amorphous indium gallium oxide with an atomic In:Ga ratio of 1:2, O atom (bonded to 1 In and 2 Ga; 3.60 Å from the defect) at interstitial H (charge +1; as a hydroxyl; nearest metals Ga at 2.4 Å, Ga at 2.5 Å, In at 2.5 Å, Ga at 2.6 Å and In at 2.8 Å) | HSE06 on r²SCAN geometries (remark: such values missed their lab check; a learned potential made the glass) | ¹⁷O quadrupole coupling constant (C_Q) 5.37 MHz
O vacancy near the interface of m-HfO2(001) on a-SiO2, 5.9 Å inside the m-HfO2 layer, measured from interface 1 | HISS (remark: one site in one model; the same calculation in HSE06 missed its lab check) | (+2/+1) charge transition level above the VBM of monoclinic HfO2 4.14 eV | (+1/0) charge transition level above the VBM of monoclinic HfO2 4.69 eV | (0/-1) charge transition level above the VBM of monoclinic HfO2 6.19 eV | (-1/-2) charge transition level above the VBM of monoclinic HfO2 6.38 eV
substitutional Zn on the Ni sublattice at the Σ9 (221)/[1-10] STGB in CsCl-type NiAl, substituted for the most compressed Ni atom, one solute atom per 0.74 nm² of grain boundary | r2SCAN (remark: not checked against measurements) | E_seg vs. substitutional solute in bulk NiAl (E_seg < 0: segregation favored) -0.80 eV
SiH3CH3 adsorbed on Si-terminated IrSi(011) (axes b < a < c) precovered with 4.4 PF3 per nm², supercell area of 1.57 nm² | RPBE//rev-vdW-DF2 (remark: the same calculation in rev-vdW-DF2 missed its lab check on clean surfaces; it may split as it lands) | ΔE_ads relative to the clean surface (positive = weaker adsorption) 0.01 eV
B(ads) on the (Al,Ru)-terminated (110) face of RuAl, B areal density 1.3 nm⁻², minimum-energy site | RPBE on rescaled rev-vdW-DF2 geometries (remark: the same calculation in rev-vdW-DF2 missed its lab check on pure metals) | boron adsorption energy ΔE_ads referenced to BH3(g) − 3/2 H2(g) (negative values are exothermic) -1.06 eV
aqueous equilibrium [Ga(C6H4O2)2(H2O)]⁻ + C6H4O2²⁻ ⇌ [Ga(C6H4O2)3]³⁻ + H2O, ligand, in any protonation state: catecholate | r²SCAN-D4/SMD//B3LYP-D4 with 12 explicit outer waters (remark: the same calculation in ωB97M-V/SMD missed its lab check; the method's mean absolute error on like measurements is 2.9 log units) | log₁₀ K_bind (25 °C) 11.0
amorphous indium gallium oxide with an atomic In:Ga ratio of 1:1, O atom (bonded to 3 Ga; 3.03 Å from the defect) at an O vacancy with one H 3.2 Å away (charge -1; as H on metal; the missing O was bonded to 3 In and 1 Ga; the metals nearest to the vacant site are Ga at 1.7 Å, In at 1.8 Å, In at 2.5 Å, Ga at 3.6 Å and Ga at 3.7 Å) | r2SCAN (remark: not checked against measurements; a learned potential made the glass; metals trap two of the electrons, and in HSE06 such forms are almost never as stable as charge +1; without the cell's charged background, about 0.2 eV higher per unit of positive charge; with the core hole its sign may differ) | O 1s BE shift (initial state only) vs. mean O BE of the defect-free film 0.43 eV | initial-state O 1s core-level binding energy shift relative to the same atom in the defect-free structure -0.42 eV
amorphous indium zinc oxide with an atomic In:Zn ratio of 1:2, O atom (bonded to 2 In and 2 Zn at 2.03 to 2.26 Å), defect-free, melt-quenched sample 3 | LAK on r²SCAN geometries (remark: such values missed their lab check; a learned potential made the glass; the sign means little, as η is near 1) | ¹⁷O quadrupole coupling constant (C_Q) 1.80 MHz